{"formula": "α-Al2O3", "sg": "R-3c", "case": "C on O's site, charge -1, spin 1/2, about C2 symmetry, nucleus: Al with 5 O at 1.87 to 2.10 Å and 1 C at 1.96 Å, 1.96 Å from the atom with the most spin, mean of 2 alike", "xc": "r2SCAN on HSE06 geometries", "remark": "the isotropic part lacks core polarization", "a_iso(²⁷Al) [MHz]": 52.7, "axial hyperfine coupling constant b of ²⁷Al with A∥ = a + 2b [MHz]": 6.20}
{"formula": "amorphous Si3N4 with 4.3 F and 4.3 NH per nm²", "case": "etch step (*N)2SiF2 + HF(g) → (*N)SiF3 + *NH (HF breaking the Si-N back bond; once the site has reacted with 1 HF), at the Si that starts bonded to F at 1.58, F at 1.58, N at 1.72 and N at 1.74 Å, whose 1.72 Å bond breaks, 1.16 nm² cell", "xc": "HSE06-D3(BJ)//r2SCAN+rVV10", "remark": "not checked against measurements; its edge-sharing tetrahedra may be unusually reactive; one patch of a glass that a learned potential made; one site of one small amorphous model; the surface is metastable, as it has a lower form", "E(product) − E(separated reactants) [eV]": -0.93}
{"formula": "Mo(110) surface with a 1/2 ML (2×1) oxygen overlayer in threefold sites", "case": "C atom (bonded to 3 H and C) of intact adsorbed EtSH, adsorbate coverage of 0.89 per nm²", "xc": "RPBE ΔSCF on r2SCAN+rVV10 geometries", "remark": "its lab check passed, but had no case like this; at best metastable, as a reacted form is lower; the hole is probably overscreened in this small cell", "C 1s XPS peak position on a Fermi-referenced binding-energy scale calibrated with one measured line [eV]": 285.45}
{"formula": "oxygen vacancy in amorphous indium–gallium–zinc oxide (In:Ga:Zn atomic ratio 1:2:1)", "case": "sample #1, 171 atoms", "xc": "HSE06 + transition-state theory with r2SCAN prefactors", "remark": "a learned potential made the glass; not checked against measurements", "log D (base 10, D in cm²/s) for the +2 charge state at 100 °C": -22.0, "log D (base 10, D in cm²/s) for the +2 charge state at 200 °C": -17.4, "log D (base 10, D in cm²/s) for the +2 charge state at 300 °C": -14.4, "log D (base 10, D in cm²/s) for the +2 charge state at 400 °C": -12.4}
{"formula": "monoclinic Ga2O3", "case": "interstitial H atom (H(i)), charge +1, Cs symmetry, local vibrational mode: the 2nd highest of 3, a bend or wag of H across its bond to O", "xc": "PBEsol at r2SCAN's lattice", "harmonic frequency ω [cm⁻¹]": 1425}
{"formula": "ordered Hf0.5Zr0.5O2", "sg": "#7", "case": "Y-H pair (Y(Zr)–H(i)), polar orthorhombic phase, Hf and Zr in alternate (001) planes, charge 0, atom: O with 1 H at 0.98 Å, 2 Hf at 2.14 to 2.22 Å and 1 Y at 2.41 Å, 1.0 Å from the defect", "xc": "DFT-r2SCAN", "net Bader charge on O in the ground state [e]": -1.36, "shift in the QTAIM atomic charge of O from its value in the defect-free crystal [e]": -0.04}
{"formula": "Ni-doped tetragonal (P42/nmc) ZrO2 with Ni on 6.25% of cation sites and compensating vacancies on 3.12% of O sites", "case": "fully relaxed, single Zr30Ni2O62 SQS", "xc": "DFT-r2SCAN", "remark": "not checked against measurements", "shortest edge length of the pseudo-cubic unit cell [Å]": 5.084, "pseudocubic lattice parameter bpc, with apc ≤ bpc ≤ cpc [Å]": 5.092, "longest edge of the pseudocubic cell [Å]": 5.186}
{"formula": "Si4O5N2 on Si(001)", "case": "Si dangling bond (backed by three Si, a centre of the Pb family) near the interface, 0.9 Å into the Si from interface 1, total charge 0, reaction: Si-H + HF → Si-F + H2", "xc": "HISS + transition-state theory with a kT/h prefactor", "remark": "one path at one site in one model; not checked against measurements", "log10 of the reverse-reaction rate per second with zero-point vibrational energy correction, 125 °C": -13.4, "log10 of the reverse-reaction rate per second with zero-point vibrational energy correction, 400 °C": -2.4}
{"formula": "SiH3N(CH3)2* → N(CH3)2* + SiH3* on Si-terminated tetragonal MoSi2(112)", "xc": "optB88-vdW//rev-vdW-DF2", "remark": "not checked against measurements", "reaction energy for separately adsorbed reactants and products [eV]": -0.54}
{"formula": "amorphous In-Ga-Zn oxide (In:Ga:Zn = 1:3:2)", "case": "O atom (neighbours Ga at 1.86 Å (which has 4 O), Ga at 1.99 Å (4 O), Zn at 2.00 Å (4 O), In at 2.38 Å (5 O); 2.38 Å from the defect) at an O vacancy holding one H (charge +1; as H on metal; the missing O was bonded to 2 In and 1 Ga; nearest metals Ga at 1.8 Å, In at 2.1 Å, In at 2.2 Å, Ga at 3.1 Å and Ga at 3.2 Å)", "xc": "LAK ΔSCF on r2SCAN geometries", "remark": "not checked against measurements; a learned potential made the glass; without the cell's charged background, about 0.2 eV higher per unit of positive charge", "O 1s core-level shift (CLS) from the mean O binding energy in the pristine film [eV]": 0.56}
{"formula": "O vacancy in the vicinity of the a-Al2O3/a-HfO2 interface", "case": "5.5 Å into the amorphous HfO2 from interface 1, total charge +2, reaction: H in the O vacancy + H on a nearby anion → the vacancy + H2", "xc": "r2SCAN + harmonic transition-state theory", "remark": "one path at one site in one model; only H's modes are counted, with one too many at the saddle; no tunnelling; not checked against measurements", "KIE (kH/kD) of the reverse reaction at 125 °C": 1.6, "KIE (kH/kD) of the reverse reaction at 400 °C": 1.4}
{"formula": "AlRh", "sg": "#221", "case": "isolated 2.32 nm thick (110) slab, 11 ML thick", "xc": "PBEsol on rescaled r2SCAN geometries", "remark": "this method missed its lab check on elements' work functions", "work function [eV]": 4.98}
{"formula": "MFM capacitor at 0 V (ferroelectric: tetragonal P4mm PbTiO3 (001), both electrodes: Pt (001))", "case": "17 cation planes thick, ending in PbO, fcc Pt strained to fit the film, abrupt single-domain model, with Sr in place of all the outermost cations at its top interface", "xc": "RPBE on r2SCAN+rVV10 geometries", "remark": "not checked against measurements; carriers spilled into the film in r2SCAN+rVV10, so barriers and fields reflect a pinned band edge, not the interface; such voltages were far off in lab checks, mostly with the wrong sign", "built-in voltage Vbi (top minus bottom electron barrier, D = 0) [V]": -0.44}
{"formula": "a free-standing (010) film of 4 cation layers cut from polar orthorhombic (Pca21) HfO2", "case": "polar axis c, in-plane lattice relaxed, with areas as cut, bare", "xc": "HSE06 on r2SCAN+rVV10 geometries", "remark": "not checked against measurements; the k-mesh can miss a band edge", "χ (bulk CBM, two-surface average) [eV]": 2.57}
{"formula": "SrTiO3 (perovskite, 8 f.u. cell, 4 Ba in place of Sr)", "case": "one quasi-random cell, (001) film clamped to the lattice of SrMoO3, space group Cc, pseudocubic axes a ≤ b, single domain at 0 K and fixed strain", "xc": "DFT-PBEsol", "remark": "the same calculation in r2SCAN+rVV10 missed its lab check; functionals disagree over twofold along one direction; for one orientation of the dopants; the cell is polar, so this may be a frozen ferroelectric's response; omits the quantum motion that keeps real SrTiO3 non-polar", "minimum eigenvalue of the total (electronic + ionic) dielectric tensor": 58.3, "middle eigenvalue of the static dielectric tensor": 110, "maximum static dielectric eigenvalue ε_max": 235}
{"formula": "AlNi", "sg": "#221", "case": "biaxial tension, εxx = εyy, σzz = 0, z ⊥ (110)", "xc": "DFT-r2SCAN", "initial biaxial modulus [GPa]": 362}
{"formula": "O vacancy close to the Ge(001)/GeO2 interface", "case": "a-GeO2 side, 4.9 Å from interface 2, site with 2 Ge nearest neighbors", "xc": "DFT-HSE06", "remark": "one site in one model; this method missed its lab check", "effective U for charge state -1 [eV]": -0.90}
{"formula": "Cu", "sg": "#225", "case": "cleavage along a (111) plane doped with Pt at Cu sites, 1 Pt per 4 primitive in-plane unit cells (planar density 4.52 × 10¹⁴ cm⁻²), electrically neutral cell, fracture plane between layers initially 2.06 Å apart", "xc": "DFT-r2SCAN", "remark": "not checked against measurements", "ideal work of separation to form two relaxed surfaces [J/m^2]": 3.06}
{"formula": "gas-phase electron-impact dissociative ionization C3H6 + e⁻ → CH3CHCH⁺ (rearranged) + H + 2e⁻", "case": "parent molecule: propene", "xc": "CCSD(T)//ωB97X-D3(BJ)", "0 K thermochemical threshold energy [eV]": 12.13}
{"formula": "amorphous multicomponent oxide with In, Ga and Zn cations in a mole ratio of 3:1:2", "case": "Ga atom (neighbours O at 1.84, 1.85 and 1.89 Å; H at 1.55 Å; nearest metal Ga at 3.00 Å; 1.55 Å from the defect) at an O vacancy holding one H (charge -1; as H on metal; the missing O was bonded to 2 In and 1 Ga; nearest metals Ga at 1.8 Å, In at 2.2 Å, In at 2.4 Å, Ga at 3.4 Å and Zn at 3.5 Å)", "xc": "DFT-r2SCAN", "remark": "such values missed their lab check; a learned potential made the glass; it may ionize in a larger cell; metals trap two of the electrons, and in HSE06 such forms are almost never as stable as charge +1", "⁷¹Ga quadrupolar coupling constant C_Q [MHz]": -22.9, "ηQ": 0.23}
{"formula": "H3PO4-induced cleavage of the Si–H bond in a Si(OSiH3)3-H cluster representing native silicon oxide in water", "case": "3 additional explicit water molecules, 1 M etchant, associative mechanism", "xc": "ωB97M-V/SMD//B3LYP-D4", "remark": "this method missed its lab check", "gas-phase electronic contribution to the activation free energy at 25 °C [kJ mol⁻¹]": -43.4, "continuum solvation contribution to the Gibbs energy of activation at 25 °C [kJ mol⁻¹]": 87.3, "zero-point energy contribution to the Gibbs free energy of activation at 25 °C [kJ mol⁻¹]": 1.3, "thermal enthalpy term in the activation free energy at 25 °C [kJ mol⁻¹]": -6.5, "contribution of the entropy of activation to ΔG‡ at 25 °C (−TΔS‡) [kJ mol⁻¹]": 74.7}
{"formula": "diamond cubic Si", "sg": "#227", "case": "B-F pair (B(Si)–F(i)), charge 0, C1 but nearly Cs symmetry, local vibrational mode: the 2nd highest of 4, shared by the defect's B and F", "xc": "DFT-r2SCAN", "Δω_harm (¹¹B→¹⁰B at defect B) [cm⁻¹]": 21.0, "harmonic frequency shift on substituting ³⁰Si for ²⁸Si at a neighboring site 2.08 Å from the defect B atom [cm⁻¹]": -2.1}
{"formula": "gaseous Pt(PMe3)", "case": "name: (trimethylphosphine)platinum", "xc": "ωB97M-V//ωB97X-D3(BJ)", "remark": "not checked against measurements; more diffuse functions might bind the anion more", "adiabatic electron affinity [eV]": 0.13, "vertical detachment energy of the anion [eV]": 0.17}
{"formula": "α-AlF3(01-12), 5c site", "case": "reaction Al* + 3 F* + 2 NH3(g) → Al vacancy + AlF3(NH3)2(g) at a top Al atom (originally bonded to 5 F), lateral cell area of 1.92 nm²", "xc": "HSE06-D3(BJ)//r2SCAN+rVV10", "remark": "not checked against measurements", "overall ΔE per removed atom [eV]": 2.51}
{"formula": "amorphous multicomponent oxide with In, Ga and Zn cations in a mole ratio of 4:1:1", "case": "O atom (bonded to 1 In, 1 Ga and 2 Zn at 1.84 to 2.31 Å), quenched, defect-free, sample ID 1", "xc": "r2SCAN with semicore states", "remark": "such values missed their lab check; a learned potential made the glass", "C_Q(¹⁷O) [MHz]": 3.65}
{"formula": "pseudomorphic Ru overlayer on Cu(100)", "case": "3 ML coverage", "xc": "r2SCAN+rVV10", "work function [eV]": 5.11, "shortest adlayer–Cu(substrate) interatomic distance, first adlayer [Å]": 2.65, "mean Bader charge per first-layer atom [e]": -0.03, "absolute Hirshfeld spin moment per atom of the top layer [μ_B]": 0.00, "d-band center of the top layer relative to the Fermi level [eV]": -1.65}
{"formula": "4-layer stack of H-MoTe2 in AbA BcB CbC BcB stacking", "case": "registry given bottom first, anions in caps", "xc": "HSE06 on r2SCAN+rVV10 geometries", "remark": "not checked against measurements", "calculated Eg [eV]": 1.32}
{"formula": "scandium and phosphorus co-doped Hf0.5Zr0.5O2, monoclinic P21/c polymorph, 3.12% and 3.12% of cation sites respectively", "case": "fully relaxed, single Hf15Zr15ScPO64 SQS", "xc": "r2SCAN+rVV10", "remark": "not checked against measurements", "shortest edge length of the pseudo-cubic unit cell [Å]": 5.129, "pseudocubic lattice parameter bpc, with apc ≤ bpc ≤ cpc [Å]": 5.165, "longest edge of the pseudocubic cell [Å]": 5.312}
{"formula": "Si0.5Ge0.5(100)-(2×1), with one Cl on each dimer atom", "case": "reaction Cl* + SiH4 → H* + SiH3Cl, 1.22 nm² cell", "xc": "r2SCAN+rVV10", "remark": "one random arrangement of the alloy", "dTS(Si–Cl) of the bond formed in the reaction [Å]": 2.60, "dTS(H–Ge) of the bond formed in the reaction [Å]": 1.69, "Si–H separation at the saddle point for the bond that breaks [Å]": 1.65, "Cl–Ge separation at the saddle point for the bond that breaks [Å]": 2.89, "lower bound on the imaginary frequency of the transition state [cm⁻¹]": 172, "zero-point vibrational energy (ZPVE) correction to the transition-state energy vs separated reactants [eV]": 0.02}
{"formula": "clean Si0.25Ge0.75(001)-2×1", "case": "band of the Si-Ge stretch of GeH3 bonded to Si (mixed with the motion of the slab's own bonds; one mode per cell) at the reacting site after the step GeH4(g) → GeH3* + H* (at the two atoms of one dimer (bare Si and bare Si)), lateral cell size 2.5 nm²", "xc": "DFT-PBEsol", "remark": "not checked against measurements; the product may have lower forms; rough, from few k-points", "IIR per cell (in-plane, x + y) [km/mol]": 0.1}
{"formula": "elementary step CHNH* + * → CH* + NH* on Si-terminated Mo3Si(110)", "xc": "harmonic transition-state theory on RPBE//rev-vdW-DF2", "decadic logarithm of the forward rate coefficient in s⁻¹ at 200 °C": 3.7, "decadic logarithm of the forward rate coefficient in s⁻¹ at 300 °C": 5.4, "decadic logarithm of the forward rate coefficient in s⁻¹ at 400 °C": 6.6, "base-10 logarithm of the per-site reverse rate constant in s⁻¹ at 300 °C and unit coverages": 2.2}
{"formula": "gas-phase dissociative electron attachment e⁻ + PMe2Ph → PMePh + CH3⁻", "xc": "r2SCAN-D4//ωB97X-D3(BJ)", "remark": "not checked against measurements", "0 K thermochemical threshold energy [eV]": 2.77}